Computed values

PBEsol + transition-state theory with r2SCAN vibrations predicts that Hf₂Si in I4/mcm (no deviation from stoichiometry) (remark: the same calculation in r2SCAN missed its lab check on diffusion in compounds; a lower path may exist) has a Arrhenius activation energy at 300 °C of the net-transport (not tracer) diffusivity of Si (along c) of 4.22 eV, a log10 of the net-transport (not tracer) diffusivity of Si in cm²/s at 100 °C (along c) of -57.0, a log10 of the net-transport (not tracer) diffusivity of Si in cm²/s at 300 °C (along c) of -37.1 and a log10 of the net-transport (not tracer) diffusivity of Si in cm²/s at 400 °C (along c) of -31.6.
PBEsol + transition-state theory with r2SCAN vibrations predicts that Pd2Si in P-62m (stoichiometric crystal) (remark: the same calculation in r2SCAN missed its lab check on diffusion in compounds; a lower path may exist; may depend on the cell's size; the crystal distorts easily, so it may depend on the cell) has a Arrhenius activation energy at 300 °C of the net-transport (not tracer) diffusivity of Si (in the basal plane) of 3.54 eV.
RPBE + transition-state theory with r2SCAN vibrations predicts that Ru₂Si in Pnma (Ru-rich by 0.2 at.%) (remark: the same calculation in r2SCAN missed its lab check on diffusion in compounds; a lower path may exist) has a Arrhenius activation energy at 300 °C of the net-transport (not tracer) diffusivity of Si (along c) of 4.23 eV, a log10 of the net-transport (not tracer) diffusivity of Si in cm²/s at 100 °C (along c) of -54.9, a log10 of the net-transport (not tracer) diffusivity of Si in cm²/s at 300 °C (along c) of -35.3 and a log10 of the net-transport (not tracer) diffusivity of Si in cm²/s at 400 °C (along c) of -29.7.
r2SCAN + transition-state theory with r2SCAN vibrations gives ZrSi2 in Cmcm (0.2 at.% excess Si) (remark: this method missed its lab check on diffusion in compounds; a lower path may exist) a Arrhenius activation energy at 300 °C of the net-transport (not tracer) diffusivity of Si (along a) of 3.02 eV, a log10 of the net-transport (not tracer) diffusivity of Si in cm²/s at 100 °C (along a) of -40.3, a log10 of the net-transport (not tracer) diffusivity of Si in cm²/s at 300 °C (along a) of -26.0, a log10 of the net-transport (not tracer) diffusivity of Si in cm²/s at 400 °C (along a) of -22.1, a prefactor of the net-transport (not tracer) diffusivity of Si (along a) of 3 cm²/s and an activation volume of the net-transport (not tracer) diffusivity of Si (along a) of 1.21 atomic volumes.